{"formula": "interstitial H near the interface of pseudomorphic Si0.5Ge0.5 on Si(001)", "case": "4.2 Å into the Si0.5Ge0.5 from interface 1, bonded to 2 Si at charge +1, bonded to 1 Si at charge -1", "xc": "HSE", "remark": "one site in one model; this method missed its lab check", "transition level above valence band of Si0.5Ge0.5 (+1/-1) [eV]": 0.25, "transition level below conduction band of Si0.5Ge0.5 (+1/-1) [eV]": 0.48, "transition level above valence band of Si (+1/-1) [eV]": 0.77, "transition level below conduction band of Si (+1/-1) [eV]": 0.36}
{"formula": "a Si dangling bond (backed by two Si and one Ge) near the interface of SiO2 on Si0.5Ge0.5(001) strained to Si", "case": "0.8 Å into the Si0.5Ge0.5 from interface 2", "xc": "HISS", "remark": "one site in one model; one charge is only metastable; the same calculation in HSE06 failed its lab check on Si and SiC", "transition level above valence band of Si0.5Ge0.5 (+1/0) [eV]": -0.41}